DFT results

Q: What does DFT (PBEsol) give for Ge1 S4 Sc5 Se1 [C2/m]?
A: The density of states within about 0.4 eV of the Fermi level is 0.213 states/eV per atom.

Q: What does rVV10 give for C20H20F6O4PS12 [P-1] (-0.75% [010] uniaxial strain)?
A: The density of states within about 0.4 eV of the Fermi level is 0.067 states/eV per atom.

Q: What does DFT (PBEsol) give for Ba1 Cu1 Se3 Sn1 [P2_1/m]?
A: The density of states within about 0.4 eV of the Fermi level is 0.439 states/eV per atom.

Task: estimate the SOGGA11 result for Mo2 Ni1 Ru1 Si2 [F-43m].
Answer: density of states within about 0.4 eV of the Fermi level 0.947 states/eV per atom and largest spin moment on one atom 0.000 μB

Q: What does revTPSS give for Al1 S1 Te1 [P2_1/c] (keeping the InTeS lattice)?
A: The density of states within about 0.4 eV of the Fermi level is 0.177 states/eV per atom.

Task: estimate the DFT (PBEsol) result for Nb5 Si3 [I4/mcm] (under biaxial strain of -2.4% in the (110) plane).
Answer: density of states within about 0.4 eV of the Fermi level 0.425 states/eV per atom, energy relative to the unstrained cell 24.55 meV/atom and mean in-plane stress, positive in tension -10.75 GPa

Task: estimate the BEEF-vdW result for C8H6N2O2Te4 [P-1] (at 1.5 GPa).
Answer: density of states within about 0.4 eV of the Fermi level 0.075 states/eV per atom

Q: What does MS-PBEl give for Lu2 Ni1 S4 [Fd-3m] (remark: not the ground state)?
A: The density of states within about 0.4 eV of the Fermi level is 0.478 states/eV per atom, the spin polarisation near the Fermi level is -96.25 % and the largest spin moment on one atom is 1.431 μB.